Computed values

Ag1 Al2 Na1 S2 Te2 (C2) / r²SCAN / average distance between Ag and its 4 nearest neighbours: 2.763 Å / average distance between Na and its 4 nearest neighbours: 2.916 Å
Ag2HgGeSe3Te (Cm) / r²SCAN / average distance between Ag and its 4 nearest neighbours: 2.672 Å